{"formula": "H-covered Si(001)-2×1, strained by +3.0% in its plane", "case": "reaction GeH4(g) + H* → GeH3* + H2(g) (exchange with a surface group; the two bonds swap partners) at a surface Si atom, 2.51 nm² cell", "xc": "HSE06-D3(BJ)//r2SCAN+rVV10", "remark": "not checked against measurements", "adsorption energy before reaction (negative if bound) [eV]": -0.32, "reaction energy (from the separated reactants to the separated products) [eV]": -0.37, "reaction energy (from the separated reactants to the adsorbed products, before desorption) [eV]": -0.39, "desorption energy of the gaseous product [eV]": 0.03}
{"formula": "hydroxylated (0001) surface of α-quartz SiO2 with 9.7 geminal Si-OH groups per nm²", "case": "etch step (*O)2Si(OH)2 + H3PO4(g) → (*O)Si(OH)2(OPO(OH)2) + *OH (H3PO4 breaking the Si-O back bond), 1.44 nm² cell", "xc": "HSE06-D3(BJ)//r2SCAN+rVV10 with a CCSD(T) cluster correction", "remark": "not checked against measurements", "adsorption energy before reaction (negative if bound) [eV]": -1.00, "reaction energy (from the separated reactants to the product) [eV]": 0.11}